Calculated properties

Task: estimate the HISS result for a sheet of WMoSe2Te2.
Answer: calculated largest energy gap near the Fermi level 1.708 eV and calculated HOMO-LUMO energy gap ΔEHL 1.708 eV

Q: What does PBEsol give for a neutral P vacancy (site 2 of 2) in InGa4P3As2 (space group I-4m2) (30-atom cell)?
A: The calculated largest energy gap near the Fermi level is 0.643 eV and the calculated HOMO-LUMO energy gap ΔEHL is 0.000 eV.

Q: What does r2SCAN give for the (11-20) surface of CoPt2Cu2 (space group R3m) (5.3 Å film)?
A: The net magnetic moment μ is 0.5 Bohr magnetons per atom.

Experimentally, undoped BiSeI (SbSI type, Pnma) has a band gap of 1.32 eV.
Q: What does LDA give for tellurium incorporated on the iodine sublattice in BiSeI (space group P2₁/m) (1 of 8 replaced)?
A: The calculated largest energy gap near the Fermi level is 0.976 eV and the calculated HOMO-LUMO energy gap ΔEHL is 0.000 eV.